First-principles data

Crystal & Case & Theory & Result \\
\hline
second transition state in the aqueous cleavage of the Si-N bond of Si(OH)3-N(SiH3)2 (a cluster model of silicon nitride) by HF with H3PO4 & 3 further explicit waters, etchant at 1 mol/L, its parts already together, associative path; at this point: 2 H transfers & ωB97M-V/SMD//B3LYP-D4 & Wiberg bond index (WBI) for the Si-N bond to the departing group 0.71; IAO partial charge of the central Si 1.87 e; IAO-derived partial atomic charge on the N being displaced -1.33 e \\
the second transition state in the aqueous cleavage of the Si-N bond of SiF3-NHSiH3 (a cluster model of silicon nitride) by NH2OH (by its O) & 3 further explicit waters, etchant at 1 mol/L, associative path; at this point: H transfer & ωB97M-V/SMD//B3LYP-D4 & Wiberg bond index (WBI) for the Si-N bond to the departing group 0.79; IAO partial charge of the central Si 1.97 e; IAO-derived partial atomic charge on the N being displaced -1.20 e \\
second transition state of the Si-N bond-breaking wet-etch reaction between aqueous HF and Si(NHSiH$_3$)$_2$(NH$_2$)-NHSiH$_3$ (SiN_x cluster model) & 3 further explicit waters, etchant at 1 mol/L, associative path; at this point: 2 H transfers & ωB97M-V/SMD//B3LYP-D4 & Wiberg bond index (WBI) for the Si-N bond to the departing group 0.51; IAO partial charge of the central Si 1.75 e; IAO-derived partial atomic charge on the N being displaced -0.95 e \\
fourth transition state in the aqueous cleavage of the Si-N bond of Si(NH2)F2-NH2 (a cluster model of silicon nitride) by F⁻ & 3 further explicit waters, etchant at 1 mol/L, associative path; at this point: Si-F forms & ωB97M-V/SMD//B3LYP-D4 & Wiberg bond index (WBI) for the Si-N bond to the departing group 0.46; IAO partial charge of the central Si 1.89 e; IAO-derived partial atomic charge on the N being displaced -0.76 e; Wiberg bond index of the forming Si–F bond 0.16 \\
seventh intermediate in the aqueous cleavage of the Si-N bond of Si(OSiH3)(NH2)2-NHSiH3 (a cluster model of silicon oxynitride) by water (helped by H3PO4) & 3 further explicit waters, etchant at 1 mol/L, associative path; at this point: adduct & ωB97M-V/SMD//B3LYP-D4 & Wiberg bond index (WBI) for the Si-N bond to the departing group 0.44; IAO partial charge of the central Si 1.79 e; IAO-derived partial atomic charge on the N being displaced -0.94 e \\
first transition state in the aqueous cleavage of the Si-N bond of Si(OH)2-NH in the ring Si(OH)2NH(SiH2NH)2 (a cluster model of silicon nitride) by F⁻ & 3 further explicit waters, etchant at 1 mol/L, associative path; at this point: Si-F forms & ωB97M-V/SMD//B3LYP-D4 & Wiberg bond index (WBI) for the Si-N bond to the departing group 0.70; IAO partial charge of the central Si 1.81 e; IAO-derived partial atomic charge on the N being displaced -1.18 e; Wiberg bond index of the forming Si–F bond 0.22 \\
the first intermediate in the aqueous cleavage of the Si-N bond of Si(NH2)3-NH2 (a cluster model of silicon nitride) by HF with HCl & 3 further explicit waters, etchant at 1 mol/L, its parts already together, associative path; at this point: adduct & ωB97M-V/SMD//B3LYP-D4 & Wiberg bond index (WBI) for the Si-N bond to the departing group 0.78; IAO partial charge of the central Si 1.78 e; IAO-derived partial atomic charge on the N being displaced -1.02 e; new-bond Si–F Wiberg index 0.56 \\
silicon nitride cluster model SiF$_3$-NHSiH$_3$ in the second intermediate state of its Si–N bond-breaking reaction with aqueous H$_2$PO$_4$⁻ & 3 further explicit waters, etchant at 1 mol/L, associative path; at this point: adduct & ωB97M-V/SMD//B3LYP-D4 & Wiberg bond index (WBI) for the Si-N bond to the departing group 0.46; IAO partial charge of the central Si 2.01 e; IAO-derived partial atomic charge on the N being displaced -0.96 e; new-bond Si–O Wiberg index 0.67 \\